According to PBE, Sn substituting for Al (next to 6 Al and 8 Ru) in Ru2Cu3Al5 (space group P4/mmm) (1 in 20) has a substitution energy of 1.38 eV.

At the rev-vdW-DF2 level, HfPtGe2 (space group Pmn21, no. 31) shows a density of states within about 0.2 eV of the Fermi energy of 0.392 states/eV per atom.

At the PET-OMat-S (machine-learned potential) level, Zr3CN2 (space group I4/mmm, no. 139) shows a V/N of 12.4 A^3/atom.

According to PBEsol, In3Al2P3As2(010) surface (space group Cm, no. 8) (6.1 Å film) has an E_vac − E_VBM of 5.27 eV.

Measurements on AgCl (Fm-3m) find an electron affinity of 3 eV. At the PBEsol level, B1 silver monochloride(001) surface (5.4 Å film) shows an electron affinity of 4.45 eV.

According to PET-OMAD-S (machine-learned potential), Sb substituting for Mg in Mg2Si (space group Fm-3m) (1 in 32) has a substitution energy of 1.66 eV.

At the r2SCAN+rVV10 level, C15 ZrV2 (space group Fd-3m) shows a density of states within about 0.4 eV of the Fermi energy of 1.907 states/eV per atom.

According to PBE, a gallium substitutional on silicon in GeSiO4 (space group I-4, no. 82) (under +2.25% of biaxial strain in the (001) plane, 1 in 4) has a calculated largest spacing between adjacent energy levels near the Fermi level of 4.103 eV and a calculated energy separation between the highest filled and lowest empty states of 0.000 eV.

According to r2SCAN+SOC, a niobium substitutional on tungsten (next to 2 Mo and 6 W) in W3Mo2 (space group Fmmm, no. 69) (8.33% Nb) has a density of states within about 0.4 eV of the Fermi energy of 0.488 states/eV per atom.

According to r2SCAN+rVV10, MoAlB MAB phase(001) surface (6.2 Å film) has a density of states within about 0.2 eV of the Fermi energy of 0.637 states/eV per atom.

According to PBEsol, the (001) surface of rock-salt SrO (space group Fm-3m) (12.8 Å film) has a surface energy γ of 0.57 J m-2.

According to HSE06, a two-dimensional crystal of InGaSe2 (space group R3m, no. 160) (2 layers) has a calculated E_g of 1.82 eV.

According to PBE, Si5C2Ge3 (space group C2, no. 5) has a length of lattice vector a of 11.39 angstrom, a cell length b of 5.158 angstrom and a unit-cell parameter c of 8.057 angstrom.

At the LDA level, ScLa2FeO6 (space group R-3, no. 148) (remark: not the ground state; doubtful: it includes the strain energy of another functional's geometry) shows an E_f of -3.24 eV atom⁻¹.

According to r²SCAN, a film, in (001) orientation, of Mn2Fe3 (about 13 Å thick ({310} on the underlying cubic axes), with Co for the outermost Mn) has a density of states within about 0.2 eV of the Fermi energy of 0.826 states/eV per atom, an electron spin polarization in an energy window around E_F of 13.34 % and a highest spin moment of any atom of 2.975 Bohr magnetons.

According to LDA, SrCdSnH2 (space group P3m1) (remark: doubtful: it includes the strain energy of another functional's geometry) has an E_f of -0.41 eV atom⁻¹.

According to r2SCAN+rVV10, Cu2InAlO4(10-10) surface (space group P-3m1, no. 164) (5.4 Å film) has a surface energy γ of 0.93 J m-2.

According to HSE06, a two-dimensional crystal of Ga3P3H2 (space group R3m, no. 160) (2 layers) (remark: doubtful) has an electron affinity of 1.81 eV.

At the PBEsol level, a neutral Lu vacancy (site 1 of 2) in Lu2TaNbO8 (space group P2) (24-atom cell) (remark: doubtful: the moment doesn't fit the electron count, so bands are partly filled on this k-mesh) shows a net spin magnetisation per cell of 1.817 Bohr magnetons and a highest spin moment of any atom of 0.434 Bohr magnetons.

At the r²SCAN level, Cd3HgMgSe5 (space group Cm, no. 8) shows a m_h* (harmonic average over directions) of 0.248 m0.

At the PBEsol level, the (11-20) surface of In4GaAs5 (space group R3m) (8.5 Å film) shows an average nearest-neighbor distance of 2.567 angstrom, a geometric slab thickness excluding atomic radii of 7.081 angstrom and a shortest interatomic contact of 2.430 angstrom.

According to PBEsol, the (11-20) surface of VGe2Sb (space group R3m) (5.5 Å film) has an average nearest-neighbor distance of 2.511 angstrom, a geometric slab thickness excluding atomic radii of 4.429 angstrom and a shortest interatomic contact of 2.258 angstrom.

At the PET-OMat-S (machine-learned potential) level, RuNiGe4(11-20) surface (space group R-3m, no. 166) (8.1 Å film) shows a surface energy γ of 0.90 J m-2.

Measurements on undoped Ta2O5 (phase not stated) find a band gap of 3.9 eV. According to r2SCANh, a neutral O interstitial in B-Ta2O5 (space group C2/c) (28-atom cell) has a calculated largest spacing between adjacent energy levels near the Fermi level of 4.178 eV and a calculated energy separation between the highest filled and lowest empty states of 4.178 eV.